Simulation summary

A missing Ga atom (VGa) in zinc-blende GaAs (charge -2, spin 1/2, about C3v symmetry, nucleus: As with 3 Ga at 2.45 to 2.46 Å, with the most spin) was studied in DD-PBE0 on HSE06 geometries (remark: sensitive to the k-mesh; the isotropic part lacks core polarization), where its isotropic ⁷⁵As hyperfine coupling a equals 290 MHz and its axial ⁷⁵As hyperfine coupling b (A∥ = a + 2b) equals 141 MHz.